ordered VTa0.5Nb0.5O4 (space group Immm, no. 71) / GGA-PBEsol / calculated VBM–CBM gap 0.00 eV
ordered Ga0.25Al0.75Sb0.5As0.5 (space group Amm2, no. 38) / LC-ωPBE / calculated VBM–CBM gap 5.33 eV
Ti2C (space group P-62m) / HSE / calculated VBM–CBM gap 0.00 eV
Hf2ZrNbN4 (space group R-3m, no. 166) / MS-B86bl / calculated VBM–CBM gap 0.00 eV
AgCuAu2Sn2 (space group Cmme, no. 67), (110) facet, 5.3-Å-thick slab / HSE / calculated VBM–CBM gap 0.00 eV
CaAg2S2 (space group P-3m1, no. 164) / GW (G0W0 from r²SCAN) / calculated VBM–CBM gap 1.74 eV
SrCaPtAl (space group R3m, no. 160) / HSE / calculated VBM–CBM gap 0.00 eV
Hf6PdSb (space group Pm-3) / LAK / calculated VBM–CBM gap 0.00 eV
cubic ZrPt3 / r²SCAN+D3(BJ) / calculated VBM–CBM gap 0.00 eV
Ti3Au4Al (space group I4/mmm), (100) surface, 4.4 Å film / PBEsol+DMFT / calculated VBM–CBM gap 0.00 eV
TaWMoSi6 (space group I4mm) / HSE / calculated VBM–CBM gap 0.00 eV
Cd2HgSeTe2 (space group Cm, no. 8), (010) facet, 9.0-Å-thick slab / HSE / calculated VBM–CBM gap 1.82 eV
InS (space group R-3m), sheet, 4 layers / r²SCAN+D3(BJ)-ATM+SOC / calculated VBM–CBM gap 1.44 eV [lab value: bulk InS (β, orthorhombic, Pnnm): band gap 2.07 eV (indirect)]
LiYPo2 (space group R-3m, no. 166), (11-20) facet, 13.1-Å-thick slab / GGA-PBEsol / calculated VBM–CBM gap 0.87 eV
MgC2 (magnesium acetylide) (space group P42/mnm, no. 136) / GGA-PBEsol / calculated VBM–CBM gap 2.34 eV
Pb2GeTe2Se (space group C2/c, no. 15) / HSE / calculated VBM–CBM gap 0.74 eV